DFT results

Within rVV10, TeOSe (space group P21/m) is found to have a volume of 21.2 Å³ per atom. Within revTPSS, In4Al2PAs5 (space group P3m1) is found to have a volume of 26.1 Å³ per atom.